First-principles data

crystal & space group & system & functional & remark & vacancy trapping energy of interstitial oxygen neglecting zero-point energy (positive when trapping is favorable) [eV] & zero-point-corrected vacancy binding energy E_bind of interstitial O (ZPE from r2SCAN, positive when binding is favorable) [eV] \\
\hline
ruthenium monoaluminide & Pm3̄m & one O atom captured by the Al monovacancy, O with 2 Al and 2 Ru neighbors, one Ru leaving its site to form the antisite Ru_Al & PBEsol on rescaled r2SCAN geometries & not checked against measurements; the lone vacancy reconstructs, with one Ru atom moved from its own site to a site of Al & 0.97 & 0.99 \\